Within r²SCAN+U, LaCuNb2O7Cl (#55) is found to have an E_f of -2.8 eV per atom.
Au4InSn5 (Immm) was studied in r2SCAN meta-GGA, where its E_f equals -0.1 eV per atom.
Within r2SCAN meta-GGA, VPd15Sn4 (#123) is found to have an E_f of -0.5 eV per atom.
La6MgCu2 (#71) was studied in r2SCAN meta-GGA, where its E_f equals -0.1 eV per atom.
MoNi5Pt6 (#65) was studied in r2SCAN meta-GGA, where its E_f equals -0.2 eV per atom.
BaCaNiF7 (#14) was studied in r²SCAN+U, where its E_f equals -3.3 eV per atom.
Within r2SCAN meta-GGA, Rh3VS4 (P-43m) is found to have an E_f of -0.6 eV per atom.
Ca2HgSn (#225) was studied in r2SCAN meta-GGA, where its E_f equals -0.7 eV per atom.
Within r2SCAN meta-GGA, Ce2Y3PuS6 (#12) is found to have an E_f of -2.3 eV per atom.
Rb2NbNiS4 (#70) was studied in r²SCAN+rVV10, where its E_f equals -1.2 eV per atom.
ordered YbIn1.5Ga0.5 (#156) was studied in r2SCAN meta-GGA, where its E_f equals -0.6 eV per atom.
Within r2SCAN meta-GGA, LaPdZnGa2 (#119) is found to have an E_f of -0.7 eV per atom.
TiMnCo2Ir2Ga2 (#115) was studied in r2SCAN meta-GGA, where its E_f equals -0.6 eV per atom.
Y7Pt2S2 (#44) was studied in r2SCAN meta-GGA, where its E_f equals -1.3 eV per atom.
La9ScIn2 (#123) was studied in r2SCAN meta-GGA, where its E_f equals -0.2 eV per atom.
RhIn4 (#123) was studied in r2SCAN meta-GGA, where its E_f equals -0.2 eV per atom.